{"formula": "HfSiO₄", "sg": "I4₁/amd, no. 141", "case": "interstitial cobalt (Coᵢ), under the most favourable growth conditions for the dopant, Δμ_Co = 0 eV relative to the elemental phase", "xc": "r2SCAN with HSE06 band edges", "remark": "a lower state may be missing; not converged with the cell's size; an unsure finite-size correction; not checked against measurements", "formation energy at the VBM for charge state +4 [eV]": -4.76}